DFT results

We ran GGA-PBEsol on a (110) film of Ba2YNbO6 (about 9 Å thick, with Te for the outermost O) and found that its avg. NN distance r_NN is 2.286 Å, its height difference Δz between the highest and lowest atoms is 10.67 Å and its nearest-neighbor distance between a substituted site and the rest of the film is 2.792 Å.